Calculated properties

RbCaSbBr6 (P-31c)
functional: PET-OMat-S (machine-learned potential)
polycrystalline transverse sound velocity: 1.124 km s⁻¹
ΘD (elastic): 108.6 K

MnCo3 (P6_3/mmc, #194), under biaxial strain of +2% in the (0001) plane
functional: PBEsol
strain perpendicular to the (0001) plane: -1.165 %

C9H5N (P-1), at 1 GPa
functional: r2SCAN+D3(BJ)
maximum first-shell H–neighbour separation r_max: 1.084 Å
volumetric change: -7.662 %

AuGeSb (P2_13, #198), at the lattice parameters of AuSnSb
functional: BEEF-vdW
density of states N(E) averaged over approximately EF ± 0.4 eV: 0.563 states/eV per atom